Simulation summary

[HSE06-D3(BJ)//r2SCAN+rVV10] bare α-Al2O3(1-102), etch step HF(g) → F (on 1 Al) + H (on 1 O) (HF splitting its H-F bond, starting over Al and O), 1.22 nm² cell: calculated E_gap (thin slab, incl. surface states, before reaction) = 5.74 eV, highest occupied level of the slab relative to the vacuum level before reaction = -7.38 eV, E_LUMO − E_vac of the slab before reaction = -1.64 eV, calculated electronic gap of the thin slab model with surface-bound products, counting surface states = 5.71 eV